Computed values

GGA-PBEsol run on CaLaPtCu in P3m1 finished: average DOS within approximately ±0.2 eV of the Fermi level = 0.619 states/eV per atom, average band velocity magnitude at EF = 3.575 10⁵ m/s, arithmetic mean of the Voigt and Reuss shear moduli = 23.02 GPa, Hill Young's modulus EH = 61.87 GPa, single-crystal elastic constant C11 = 92.52 GPa, single-crystal elastic constant C12 = 52.75 GPa
PET-MAD-S 1.6 (machine-learned potential) run on orthorhombic CdHgSTe in Pmm2, +1.6% biaxial strain in the (001) plane, other dimensions held finished: min. optical phonon freq. at Γ (imag. as negative) = 10.28 cm^-1
HSE12 run on trigonal Al3AsNP in P3m1, +1% biaxial strain in the (11-20) plane finished: V/N = 18 Å³ per atom
MACE-MPA-0 (machine-learned potential) run on orthorhombic aluminum germanide (Al5Ge) in Cmmm finished: arithmetic mean of the Voigt and Reuss shear moduli = 19.70 GPa, Hill Young's modulus EH = 54.31 GPa, VRH Poisson's ratio = 0.378, longitudinal wave velocity of the polycrystalline aggregate = 5.422 km s⁻¹, shear sound speed (polycrystalline) = 2.398 km s⁻¹, θD from elastic constants = 314.8 K
MACE-MPA-0 (machine-learned potential) run on tetragonal CuK4O2STl in P4/mmm finished: arithmetic mean of the Voigt and Reuss shear moduli = 8.07 GPa, Hill Young's modulus EH = 21.75 GPa, single-crystal elastic constant C11 = 38.65 GPa, single-crystal elastic constant C12 = 6.63 GPa, single-crystal elastic constant C13 = 19.22 GPa, single-crystal elastic constant C33 = 60.74 GPa
rSCAN run on ScAlGa in Cmcm finished: average DOS within approximately ±0.2 eV of the Fermi level = 0.485 states/eV per atom
WC run on trigonal hafnium palladium telluride (HfPdTe4) in P-3m1 (remark: doubtful: it includes the strain energy of another functional's geometry) finished: formation energy = -0.5 eV per atom
GGA-PBEsol run on LaGa3 in Pmmn finished: average DOS within approximately ±0.2 eV of the Fermi level = 0.270 states/eV per atom, arithmetic mean of the Voigt and Reuss shear moduli = 31.30 GPa, Hill Young's modulus EH = 81.91 GPa, VRH Poisson's ratio = 0.308, longitudinal wave velocity of the polycrystalline aggregate = 4.040 km s⁻¹, shear sound speed (polycrystalline) = 2.126 km s⁻¹